Calculated properties

LDA run on In in Si(001) at −3.7% strain under Br at Δμ = −0.68 eV finished: surface energy γ = 0.999 J/m^2, average surface stress f = 0.288 N/m, chemical-potential margin to the nearest phase boundary = 0.35 eV, ΔE (segregation) = -0.931 eV
r2SCAN run on Ge in Si(001) under +4% strain exposed to Sb at Δμ_Sb = −0.1 eV finished: surface energy γ = 0.374 J/m^2, threshold chemical potential for clearing = -1.15 eV, average surface stress f = 0.242 N/m, chemical-potential margin to the nearest phase boundary = 0.97 eV